DFT results

r²SCAN + transition-state theory run on hydrogen interstitial (H_i) in a-In-Ga-Sn-O with In:Ga:Sn = 4:1:1, 155-atom sample no. 3 (remark: a learned potential made the glass; not checked against measurements) finished: ratio of proton to deuteron diffusivity at 100 °C = 1.3, ratio of proton to deuteron diffusivity at 200 °C = 1.3, ratio of proton to deuteron diffusivity at 300 °C = 1.4, ratio of proton to deuteron diffusivity at 400 °C = 1.4
r²SCAN + transition-state theory run on interstitial H in amorphous In-Ga-Zn oxide (In:Ga:Zn = 2:1:3), 162-atom sample no. 7 (remark: a learned potential made the glass; not checked against measurements) finished: ratio of proton to deuteron diffusivity at 100 °C = 2.1, ratio of proton to deuteron diffusivity at 200 °C = 1.8, ratio of proton to deuteron diffusivity at 300 °C = 1.7, ratio of proton to deuteron diffusivity at 400 °C = 1.6